Simulation summary

* Zr₃WN₆ (Cmc2₁, #36): r2SCAN (remark: signs depend on the cell's orientation) frequency-doubling coefficient d33 -30.9 pm/V, frequency-doubling coefficient d32 26.7 pm/V, frequency-doubling coefficient d31 13.9 pm/V